Simulation summary

TlErMgBr6 (P-31c) / r2SCAN+rVV10 / minimum magnesium–bromine bond distance d_min: 2.68 Å / minimum erbium–bromine bond distance d_min: 2.76 Å / minimum thallium–bromine bond distance d_min: 3.26 Å
Sn2 Sr1 Te4 (Cmcm, no. 63) / r2SCAN+rVV10 / minimum tin–tellurium bond distance d_min: 2.87 Å / Te–Te nearest-neighbor distance: 3.01 Å / minimum strontium–tellurium bond distance d_min: 3.21 Å
C14H16O4 (P-1, no. 2) / r2SCAN+rVV10 / minimum hydrogen–oxygen bond distance d_min: 1.02 Å / minimum carbon–hydrogen bond distance d_min: 1.08 Å / minimum carbon–oxygen bond distance d_min: 1.25 Å / C–C nearest-neighbor distance: 1.34 Å
Ag1 Br4 Te1 (Cccm, no. 66) / r2SCAN+rVV10 / minimum tellurium–bromine bond distance d_min: 2.71 Å / minimum silver–bromine bond distance d_min: 2.85 Å
P1 Si1 V1 (C2/m, no. 12) / r2SCAN / Si–Si nearest-neighbor distance: 2.42 Å / minimum vanadium–phosphorus bond distance d_min: 2.45 Å
Y2PTe (R3m) / r2SCAN+rVV10 / minimum yttrium–phosphorus bond distance d_min: 2.77 Å / minimum yttrium–tellurium bond distance d_min: 3.14 Å
Zr2CuAs4 (P-4m2) / r2SCAN / minimum copper–arsenic bond distance d_min: 2.39 Å / As–As nearest-neighbor distance: 2.66 Å / minimum zirconium–arsenic bond distance d_min: 2.83 Å
La8Pd5Pt (I-4) / r2SCAN / minimum lanthanum–platinum bond distance d_min: 2.90 Å / minimum lanthanum–palladium bond distance d_min: 2.92 Å
Br2 Cl2 K2 Ni1 (Fmmm, no. 69) / r2SCAN+U+rVV10 / minimum nickel–chlorine bond distance d_min: 2.31 Å / minimum nickel–bromine bond distance d_min: 2.46 Å / minimum potassium–chlorine bond distance d_min: 3.15 Å
Mg5 Pt6 Rh1 (Immm, no. 71) / r2SCAN / minimum magnesium–platinum bond distance d_min: 2.68 Å / minimum magnesium–rhodium bond distance d_min: 2.76 Å
Ag5 Bi1 Cl12 (P-1, no. 2) / r2SCAN+rVV10 / minimum silver–chlorine bond distance d_min: 2.46 Å / minimum bismuth–chlorine bond distance d_min: 2.70 Å
Ca1 Fe1 La1 O6 Sn1 (Pc, no. 7) / r2SCAN+U / minimum iron–oxygen bond distance d_min: 2.02 Å / minimum tin–oxygen bond distance d_min: 2.06 Å / minimum calcium–oxygen bond distance d_min: 2.36 Å / minimum lanthanum–oxygen bond distance d_min: 2.39 Å
Ga1 In2 Mg1 Sr1 (I-4m2, no. 119) / r2SCAN / minimum indium–gallium bond distance d_min: 2.85 Å / minimum magnesium–indium bond distance d_min: 2.85 Å / minimum strontium–indium bond distance d_min: 3.54 Å
Cd1 Co1 O8 Pu2 (Cmmm, no. 65) / r2SCAN+U / minimum plutonium–oxygen bond distance d_min: 1.90 Å / minimum cobalt–oxygen bond distance d_min: 2.04 Å / minimum cadmium–oxygen bond distance d_min: 2.14 Å
C1 Ca2 Co2 Ga1 (Immm, no. 71) / r2SCAN / minimum cobalt–carbon bond distance d_min: 1.77 Å / minimum cobalt–gallium bond distance d_min: 2.37 Å / minimum calcium–carbon bond distance d_min: 2.60 Å
Mg1 Ni2 Sc2 (Immm, no. 71) / r2SCAN / Ni–Ni nearest-neighbor distance: 2.32 Å / minimum magnesium–nickel bond distance d_min: 2.60 Å / minimum scandium–nickel bond distance d_min: 2.67 Å
C2 Ti1 V1 (P63/mmc, no. 194) / r2SCAN / minimum vanadium–carbon bond distance d_min: 2.10 Å / minimum titanium–carbon bond distance d_min: 2.14 Å
Ag1 O2 Pd1 (I4122, no. 98) / r2SCAN / minimum palladium–oxygen bond distance d_min: 2.03 Å / minimum silver–oxygen bond distance d_min: 2.13 Å
Au1 O3 Sc1 (Cmmm, no. 65) / r2SCAN / minimum gold–oxygen bond distance d_min: 1.96 Å / minimum scandium–oxygen bond distance d_min: 2.04 Å
F6 Pu1 Rb2 (P-3m1, no. 164) / r2SCAN+U / minimum plutonium–fluorine bond distance d_min: 2.16 Å / minimum rubidium–fluorine bond distance d_min: 2.86 Å
zirconolite (CaZrTi2O7) (C2/c, no. 15) / r2SCAN / minimum titanium–oxygen bond distance d_min: 1.81 Å / minimum zirconium–oxygen bond distance d_min: 2.03 Å / minimum calcium–oxygen bond distance d_min: 2.39 Å
Au2 Mg3 Zn4 (C2/m, no. 12) / r2SCAN / Zn–Zn nearest-neighbor distance: 2.45 Å / minimum gold–zinc bond distance d_min: 2.59 Å / minimum magnesium–gold bond distance d_min: 2.78 Å
C4H12N2O6V2 (P21/c, no. 14) / r2SCAN+U+rVV10 / minimum nitrogen–hydrogen bond distance d_min: 1.03 Å / minimum hydrogen–carbon bond distance d_min: 1.09 Å / minimum vanadium–oxygen bond distance d_min: 1.62 Å / minimum hydrogen–oxygen bond distance d_min: 1.64 Å
In1 La2 Pd3 Zn4 (P-4m2, no. 115) / r2SCAN / minimum palladium–zinc bond distance d_min: 2.55 Å / minimum zinc–indium bond distance d_min: 2.66 Å / minimum lanthanum–palladium bond distance d_min: 3.22 Å
Ca4 La1 Sr2 (P3m1, no. 156) / r2SCAN / minimum calcium–lanthanum bond distance d_min: 3.88 Å / Ca–Ca nearest-neighbor distance: 3.97 Å / Sr–Sr nearest-neighbor distance: 4.03 Å
Ag1 Cl1 F1 (C2/c, no. 15) / r2SCAN / minimum silver–fluorine bond distance d_min: 2.06 Å / minimum silver–chlorine bond distance d_min: 2.44 Å
Sc3IrO (R-3c) / r2SCAN / minimum scandium–oxygen bond distance d_min: 2.21 Å / minimum scandium–iridium bond distance d_min: 2.58 Å
C5H8ClN3 (C2/m, no. 12) / r2SCAN+rVV10 / minimum hydrogen–nitrogen bond distance d_min: 1.01 Å / minimum carbon–hydrogen bond distance d_min: 1.08 Å / minimum carbon–nitrogen bond distance d_min: 1.35 Å / minimum hydrogen–chlorine bond distance d_min: 2.05 Å
Ag1 Sn1 Ti2 (P4/mmm, no. 123) / r2SCAN / minimum silver–tin bond distance d_min: 2.91 Å / Ti–Ti nearest-neighbor distance: 2.91 Å
Nb1 Ta2 W1 (P4/mmm, no. 123) / r2SCAN / minimum tantalum–niobium bond distance d_min: 2.83 Å / minimum tantalum–tungsten bond distance d_min: 2.83 Å
La1 Pd9 Zn3 (C2/m, no. 12) / r2SCAN / minimum palladium–zinc bond distance d_min: 2.55 Å / minimum lanthanum–palladium bond distance d_min: 3.11 Å
Cd1 O1 (R3m, no. 160) / r2SCAN / minimum cadmium–oxygen bond distance d_min: 2.19 Å